DFT results

## I⁻ production by DEA to gas-phase SnFI3 with SnFI2 as the neutral fragment
B2GP-PLYP-D3(BJ)//ωB97X-D3(BJ) results
remark: not checked against measurements
minimum energy thermochemically required for the reaction at 0 K: -0.57 eV